GaN, nickel at an interstitial site, charge 0, atom: Ga with 3 N at 1.87 to 2.27 Å and 1 Ni at 2.08 Å, 2.1 Å from the defect
functional: r²SCAN
Bader charge of Ga (ground state): 1.35 e
change in the Bader charge of Ga (from the perfect crystal): -0.26 e

Ga interstitial in a-La2Si2O7, charge +2, mean over cells' lowest sites
functional: r²SCAN
remark: a learned potential made the glass
Bader charge of Ga: 1.34 e
net spin moment: 1 μB

clean GaAs(110), surface Ga atom (bonded to 3 As, and to N of the adsorbate; 0.2 Å below the adsorbate-free surface's top heavy atom) beside intact adsorbed SiMe3(NHSiMe3), coverage 0.74 per nm²
functional: r²SCAN on r²SCAN+rVV10 geometries
Bader charge of Ga (ground state): 0.82 e
Bader charge of Ga (with the core hole, counting its charge): 0.77 e

GaP, defect pair of a cadmium substitutional on gallium and a phosphorus vacancy, charge -2
functional: r²SCAN
Bader charge of Ga (mean over 4 atoms 4.1 Å from the defect's centre): 0.79 e
Bader charge of P (one atom 4.3 Å from the defect's centre): -0.80 e
Bader charge of P (mean over 2 atoms 4.6 Å from the defect's centre): -0.80 e

interstitial Ga in low-density vitreous SiO2, charge 0, mean over cells' lowest sites
functional: r²SCAN
remark: the glass is a bond-switching model
Bader charge of Ga: 0.12 e
net spin moment: 1 μB

alpha-quartz SiO2, defect pair of a gallium substitutional on silicon and lithium at an interstitial site, charge 0, atom: Ga with 4 O at 1.78 to 1.86 Å, part of the defect
functional: r²SCAN
Bader charge of Ga (ground state): 1.99 e

AlN, defect pair of a gallium substitutional on aluminum and a zinc substitutional on aluminum, charge -1, atom: Ga with 4 N at 1.91 to 1.96 Å, part of the defect
functional: r²SCAN
Bader charge of Ga (ground state): 1.60 e

Ga interstitial in a-W39Si23N38, relaxed from the largest voids, mean over sites
functional: r²SCAN
remark: a learned potential made the glass
Bader charge of Ga (at rest): 0.77 e
Bader volume of Ga (at rest): 13.6 Å³
magnetic moment of Ga (at rest): 0 μB
distance from Ga to its nearest atom (at rest): 1.98 Å